r2SCAN+rVV10 run on AtCl4K5 (R-3m, rhombohedral) finished: CBM effective mass = 0.41 mₑ
r²SCAN run on yttrium chromium gallium nitride Y2Cr4Ga3N3 (C2/c, monoclinic) finished: CBM effective mass = 1.20 mₑ
r²SCAN run on silver copper neptunium oxide AgCuNp2O8 (P-1, triclinic) finished: CBM effective mass = 7.10 mₑ
r2SCAN+rVV10 run on cesium thallium neptunium bromide Cs3Tl2NpBr9 (P-3m1, trigonal) finished: CBM effective mass = 15.00 mₑ
r2SCAN+U run on Li2V2(PO4)3 (P21/c) finished: CBM effective mass = 18.00 mₑ
r²SCAN run on potassium thallium fluoride K4TlF5 (I4/m, tetragonal) finished: CBM effective mass = 1.10 mₑ
r2SCAN+rVV10 run on AgF8H2Li (P-1, triclinic) finished: CBM effective mass = 7.70 mₑ
r²SCAN run on CsNdP4O12 (cesium neodymium tetraphosphate) (P21/c, monoclinic) finished: CBM effective mass = 0.65 mₑ
r2SCAN+rVV10 run on potassium calcium thorium sulfide K2CaThS4 (P2/m, monoclinic) finished: CBM effective mass = 0.85 mₑ
r2SCAN+rVV10 run on BiCl5Hg4S2 (P21, monoclinic) finished: CBM effective mass = 0.56 mₑ
r²SCAN run on monoclinic praseodymium scandium borate finished: CBM effective mass = 9.20 mₑ
r²SCAN run on N2S3Tm4 (C2/m, monoclinic) finished: CBM effective mass = 0.99 mₑ
r²SCAN run on lanthanum americium zirconium oxide La3AmZr4O14 (R-3m, rhombohedral) finished: CBM effective mass = 22.00 mₑ
r2SCAN+U run on MnVCl4 (Imma) finished: CBM effective mass = 2.40 mₑ
r2SCAN+rVV10 run on Cs2Se2TeTi (Cmcm, orthorhombic) finished: CBM effective mass = 0.96 mₑ
r2SCAN+rVV10 run on lithium bismuth uranium sulfide LiBiUS4 (Imma, orthorhombic) finished: CBM effective mass = 5.70 mₑ